Calculated properties

With r²SCAN, we obtain for an O atom (neighbours Ga at 1.90 Å (which has 3 O), Ga at 1.90 Å (4 O), Zn at 2.01 Å (4 O); 2.37 Å from the defect) at an O vacancy (charge 0; the missing O was bonded to 1 Ga and 3 Zn; nearest metals Zn at 2.1 Å, Zn at 2.1 Å, Zn at 2.5 Å, Ga at 2.6 Å and Ga at 3.1 Å) in amorphous In-Ga-Zn-O (In:Ga:Zn = 1:3:6) (remark: such values missed their lab check; a learned potential made the glass) a quadrupole coupling C_Q of ¹⁷O of 5.12 MHz and a field-gradient asymmetry η of 0.46.

With HSE06, we obtain for an interstitial Hf atom (Hfᵢ) in diamond cubic silicon (total magnetization (μB): 2 for q = +2, 3 for q = +1) (remark: the spin is unsure; such energies were too low in their lab check) a vertical emission energy if radiative (electron capture at charge +2) of 0.72 eV, a vertical photoionization energy (electron release from charge +1) of 0.88 eV, a vertical emission energy if radiative (hole capture at charge +1) of 0.26 eV and a vertical photoionization energy (hole release from charge +2) of 0.42 eV.

Calculations on tetrakis(dimethylamido)hafnium adsorbed on a full inhibitor layer of p-toluidine (bound by toluidine → C7H8N* + ½ H2; 2.0 per nm²), less one molecule per cell, on bare W(110) (1.48 nm² cell) with transition-state theory on optB88-vdW//r2SCAN+rVV10 (remark: not checked against measurements; with estimated vibrations) yield a log10 of the rate constant of molecular desorption in s⁻¹ (150 °C) of 12.5.

With r2SCAN-D4//ωB97X-D3(BJ), we obtain for the gas-phase dissociative ionization e⁻ + ScCp → Sc + Cp⁺ + 2 e⁻ (remark: not checked against measurements) a thermochemical threshold energy at 0 K of 12.14 eV.

Calculations on β-Si3N4(0001) with 6.0 Cl and 6.0 NH per nm² with PBEsol ΔSCF on r2SCAN+rVV10 geometries (remark: its lab check passed, but had no case like this) yield a core-level Si 2p3/2 binding energy (interior line, about 5 Å deep, from the vacuum level, calibrated to one measured line) of 106.73 eV and a core-level N 1s binding energy (interior line, about 5 Å deep, from the vacuum level, calibrated to one measured line) of 402.73 eV.

With r2SCAN with HSE06 band edges, we obtain for Al incorporated on the Zn sublattice (AlZn) in inverse spinel zinc orthostannate (#91) (4a site, 6-fold coordinated by O, average neighbour distance 2.13 Å, with elemental reservoirs) (remark: not checked against measurements) a formation energy with Fermi level in mid gap of -4.81 eV and a most stable charge with Fermi level in mid gap of 1 e.

Calculations on an In atom (bonded to 6 O; 3.66 Å from the defect) at an O vacancy holding one H (charge -1; as H on metal; the missing O was bonded to 1 In, 2 Ga and 1 Zn; nearest metals Ga at 1.8 Å, Ga at 2.1 Å, In at 2.3 Å, Zn at 2.4 Å and In at 3.7 Å) in amorphous InGaZnO₄ with r²SCAN (remark: such values missed their lab check, which had only other elements; a learned potential made the glass; metals trap two of the electrons, and in HSE06 such forms are almost never as stable as charge +1; the sign means little, as η is near 1) yield a quadrupole coupling C_Q of ¹¹⁵In of 216 MHz and a field-gradient asymmetry η of 0.93.

Calculations on Hf incorporated on the Ga sublattice (HfGa) in cubic gallium phosphide (chemical potentials referenced to the elemental phases) with r2SCAN with HSE06 band edges (remark: not checked against measurements) yield a formation energy with Fermi level in mid gap of 0.65 eV and a most stable charge with Fermi level in mid gap of 1 e.

Calculations on Ti on B's site in zinc-blende BP (F-43m) (charge +1, Ti relaxed off the site) with r²SCAN yield an on-site force constant of Ti (softest direction) of 6.8 eV/Å², an on-site force constant of Ti (intermediate direction) of 26.4 eV/Å² and an on-site force constant of Ti (stiffest direction) of 26.4 eV/Å².

Calculations on a free-standing (001) film of 2 cation layers cut from polar orthorhombic (Pca21) HfO2 (polar axis c, with 2 × (O replaced by 2 F) on each face per 26 Å² cell, faces named by its polarization as cut) with r2SCAN on r2SCAN+rVV10 geometries (remark: not checked against measurements; the film left that phase as it relaxed, and what it became depends on the search; rough, as the bare film leaves this phase) yield an energy change from the bare film (per O replaced by 2 F, taking up HF and giving off H2O, negative if favorable) of -2.486 eV.

Calculations on a Ge dangling bond (backed by three Ge) near the interface of SiO2 on Ge(001) (0.7 Å into the Ge from interface 1, total charge 0, reaction: Ge• + H2 → Ge-H + H) with LC-ωPBE (remark: one path at one site in one model; not checked against measurements) yield a forward barrier of 1.35 eV, a reverse barrier of 0.15 eV and a reaction energy (final less initial state) of 1.20 eV.

Calculations on the etch step (*O)2HfF2 + HF(g) + H2O(g) → (*O)HfF3 + *OH + H2O(g) (HF breaking the Hf-O back bond, with H2O as the proton's relay; once the site has reacted with 1 HF; Hf in place of the reacting Si atom; the site also has a dative bond to *OH) on α-cristobalite SiO₂(101) surface with 4.9 single silanols/nm² (simulation box with 1.63 nm² in-plane area) with transition-state theory on r2SCAN+rVV10 (remark: this method missed its lab check on barriers; a lower path may exist; the products lie above the transition state; the saddle may be that of another motion) yield a log10 of the rate constant of crossing the barrier in s⁻¹ (from an intermediate, 25 °C) of 3.3, a log10 of the rate constant of crossing the barrier in s⁻¹ (from an intermediate, 250 °C) of 7.6 and a log10 of the rate constant of crossing the barrier in s⁻¹ (from an intermediate, 600 °C) of 10.0.

With transition-state theory on HSE06-D3(BJ)//r2SCAN+rVV10, we obtain for the reaction Ru(tmm)(CO)3 → Ru(tmm)(CO)2* + CO (Ru(tmm)(CO)3 = tricarbonyl(trimethylenemethane)ruthenium) at a full inhibitor layer of (dimethylamino)trimethylsilane (bound by SiMe3(NMe2) + H* → SiC3H9* + C2H7N; 2.7 per nm²) on a-Al₂O₃ with an OH site density of 7.2 sites/nm² (lateral cell area 1.11 nm², under 10 Pa of gas) (remark: not checked against measurements; a higher saddle may lie on the way; from a constrained structure, not a true saddle; one patch of a glass that a learned potential made; the slab has a lower form; with estimated vibrations) a log10 of the net rate per site in s⁻¹, ignoring competing reactions (150 °C) of -32.2, a log10 of the net rate per site in s⁻¹, ignoring competing reactions (250 °C) of -26.1 and a log10 of the net rate per site in s⁻¹, ignoring competing reactions (350 °C) of -22.0.

With r2SCAN+rVV10//rev-vdW-DF2, we obtain for the decomposition of surface-bound SiHCl to surface-bound SiCl and hydrogen adatom on Cu(111) (remark: not checked against measurements) a reaction energy (each species adsorbed separately) of -0.25 eV.

Calculations on oxygen-deficient ferroelectric o-phase HfO₂ (Pca2_1), uncompensated, O-site vacancy fraction 1.56% (Hf₃₂O₆₃ supercell in its lowest-energy orientation, clamped to the -2% biaxially strained (001) plane of the polar phase) with HSE06 on r2SCAN+rVV10 geometries (remark: not checked against measurements) yield an energy relative to the polar Pca21 film of -33.4 meV per formula unit.

Calculations on O interstitial near the amorphous HfO₂/amorphous InGaZn₄O₇ interface (host a-HfO₂, depth from interface 1: 1.2 Å, bonded neighbors: 2 O at q = +2, 2 Hf and 1 Zn at q = -2) with HSE06 (remark: one site in one model; the glass itself may hold the carrier; includes a wider rearrangement of the stack; the defect moves or rebonds away from this site; this method missed its lab check; includes rebonding) yield a mass-weighted displacement ΔQ between the charge states (0/-2) of 9.3 amu^½ Å.

With LAK on r2SCAN geometries, we obtain for As-site-doped InAs (F-43m) with 2.8×10²⁰ Ge atoms per cm³ (1.56% of that sublattice) (periodic dopant array, charge state q = 0, cell fixed to the undoped r2SCAN+rVV10 lattice, no SOC) (remark: the same calculation in HSE06 missed its lab check) a rise of the absorption edge (undoped host with as many holes in rigid bands) of 0.239 eV, an optical effective mass (undoped host with as many holes in rigid bands) of 0.482 m_e and a unscreened plasma energy (undoped host with as many holes in rigid bands) of 0.891 eV.

Calculations on an O atom (bonded to 1 Ga and 3 Zn; 3.04 Å from the defect) at interstitial H (charge -1; as H on metal; nearest metals Zn at 1.7 Å, Zn at 1.9 Å, Zn at 2.3 Å, Zn at 2.8 Å and Zn at 3.0 Å) in amorphous oxide of Ga and Zn in the atomic ratio 1:1 with r²SCAN (remark: not checked against measurements; a learned potential made the glass; usually not the lowest form at this charge; includes a lasting rearrangement of the glass; without the cell's charged background, about 0.2 eV higher per unit of positive charge; with the core hole its sign may differ) yield an initial-state O 1s binding-energy shift (relative to its element's mean in the defect-free film) of 0.14 eV and an initial-state O 1s binding-energy shift (relative to the same atom without the defect) of -0.01 eV.

With transition-state theory with Eckart tunneling on PBE0-D3(BJ)//ωB97X-D3(BJ), we obtain for the gas-phase reaction H2O + Si(CH3)(OSiH3)3 → CH4 + Si(OH)(OSiH3)3 (second reactant: a molecular model of a methyl; surface modeled: a low-k organosilicate) (remark: not checked against measurements) a log10 of the rate constant in cm³ molecule⁻¹ s⁻¹ (100 °C, high-pressure limit) of -37.6, a log10 of the rate constant in cm³ molecule⁻¹ s⁻¹ (200 °C, high-pressure limit) of -32.8, a log10 of the rate constant in cm³ molecule⁻¹ s⁻¹ (300 °C, high-pressure limit) of -29.5 and a log10 of the rate constant in cm³ molecule⁻¹ s⁻¹ (400 °C, high-pressure limit) of -27.2.

With r2SCAN+rVV10, we obtain for bis(diethylamino)silane adsorbed on bare (0001) face of ruthenium (1.57 nm² of surface per supercell) a change in the cell's dipole moment on adsorption (positive if its positive end points outward) of 0.85 e Å, a change in work function on adsorption of -0.98 eV, a zero-point correction to the adsorption energy of -0.12 eV and a harmonic entropy of adsorption (250 °C, 1 bar) of -217 J/(mol K).

Calculations on gaseous [NiCl2]2 with PBE0-D3(BJ) (remark: a ground state's spin is unsure) yield a dipole moment of 0.06 D, a HOMO energy of -8.93 eV, a computed HOMO-LUMO gap of 4.58 eV, a zero-point energy of 14.9 kJ/mol, a standard entropy at 298 K of 422 J/(mol K) and a harmonic wavenumber of the strongest infrared band of 440 cm-1.

Calculations on the gas-phase dissociative electron attachment e⁻ + MoMe(CO)3 → Mo(CO)3 + CH3⁻ with CCSD(T)//ωB97X-D3(BJ) (remark: not checked against measurements) yield a thermochemical threshold energy at 0 K of 1.54 eV.

Calculations on one H2O molecule in amorphous HfSiO4 (at one cell's bottleneck, in a ring of 2 Hf, 5 Si and 7 O atoms, centred 1.46 Å from the nearest atom of the undisturbed glass, closest contact H to O 1.60 Å) with r2SCAN+rVV10 (remark: a learned potential made the glass; for the intact gas, which may also react with the glass; a lower path may be missing) yield a length of the hop over the barrier of 4.5 Å, a largest net move of an atom of the glass in the hop over the barrier of 0.5 Å, a barrier of that single hop from its shallower side (at coarser settings) of 0.82 eV and a barrier of that single hop from its deeper side (at coarser settings) of 1.15 eV.

With ωB97M-V//r2SCAN+rVV10, we obtain for the reaction Mo(CO)6 → Mo(CO)5* + CO on hydroxylated ZrO₂(1̄11) in the monoclinic phase, with 4.5 bridging OH/nm² (1.33 nm² of surface per supercell) (remark: r2SCAN+rVV10 missed its lab check on barriers) an activation barrier (from the adsorbed state) of 1.13 eV and a transition-state energy (relative to the separated reactants) of 0.37 eV.

With rev-vdW-DF2, we obtain for SiF₃/CoSi(100) with mixed Co/Si termination a net Bader charge on the adsorbate of -0.12 e, a work function change on adsorption (one adsorbate per 1.17 nm²) of 0.89 eV and a highest harmonic wavenumber of the adsorbate of 850 cm-1.

With r2SCAN+rVV10, we obtain for one Kr atom on free-standing graphene with a ten-atom hole (two fused rings) whose 8 rim atoms each carry one H (at the saddle point for passage through the sheet) (remark: within the noise) a harmonic wavenumber of the guest with the sheet held still (2nd highest mode) of 84 cm-1 and a real wavenumber along the path with the sheet held still of 13 cm-1.

Calculations on the decomposition of surface-bound CH₃C(O)CC(CH)O to surface-bound CH₂C(O)CC(CH)O and hydrogen adatom on Mo(110) with rev-vdW-DF2 (remark: this method missed its lab check) yield an activation barrier from the adsorbed reactant of 0.87 eV.

Calculations on FeSi-type PtAl (r2SCAN-optimized geometry) with PBEsol + Boltzmann transport with a constant mean free path (remark: the same calculation in r2SCAN missed its lab check) yield an ordinary weak-field Hall coefficient at 295 K (negative if electron-like) of 15.7 ×10⁻¹⁰ m³/C.

With DLPNO-CCSD(T)/CBS//B3LYP-D4 plus ωB97M-V/SMD solvation with no outer waters and a literature proton hydration energy, we obtain for the acid dissociation [Co(OH)₃(H₂O)₃] ⇌ [Co(OH)₄(H₂O)₂]⁻ + H⁺ in water (remark: the same calculation in ωB97M-V/SMD missed its lab check; the method's mean absolute error on like measurements is 4.4 log units; a large T1 diagnostic) a pKa at 25 °C of 15.0.

With r2SCAN on r2SCAN+rVV10 geometries, we obtain for a C atom (in C4H10Al; bonded to 2 H, C and Al; one of 2 alike) of the adsorbed product of the step N-H* + AlEt3 → N-AlEt2* + C2H6 on AlN(10-10), with one NH2 on each top Al and one H on each top N (coverage 1.08 per nm²) (remark: the product may have lower forms) a Bader charge of C (ground state) of -0.56 e, a Bader charge of C (with the core hole, counting its charge) of -1.28 e and an adsorbate's gain of Bader electrons with the core hole (which overstates the charge transfer) of 0.14.

With DD-PBE0 on r2SCAN geometries, we obtain for an extra Sb atom in hydrogenated amorphous silicon carbonitride (SiCN:H) with 39% H (charge +1, Fermi level at mid-gap, mean over cells' lowest sites) (remark: not checked against measurements; the glass is a bond-switching model; the glass settled further in some cells) a solution energy (against a free Sb atom) of -0.26 eV.

Calculations on the reaction La(PMe3)* + PMe3(g) → La(PMe3)2* at a top La atom (originally bonded to 8 Cl) on (101̄0) facet of LaCl₃ (periodic surface cell, 1.96 nm² in area) with rev-vdW-DF2//r2SCAN+rVV10 (remark: not checked against measurements; a state may be metastable) yield a reaction energy of the ligand's uptake of 0.19 eV.